DFT results

Q: What does HISS give for interstitial H in amorphous In-Ti oxide (In:Ti = 5:1) (mean over sites) (remark: a learned potential made the glass; not checked against measurements; only 6 of 18 sites gave a value)?
A: The lowest single-hop barrier from metal-bound H to hydroxyl, charge state -1 is 1.17 eV.

Q: What does HSE06 (relaxed in HSE06) give for interstitial H in amorphous In2O3 (in cells of 150 atoms) (site-averaged) (remark: a learned potential made the glass; not checked against measurements)?
A: The lowest single-hop barrier, charge +1, proton hopping to another O is 0.78 eV.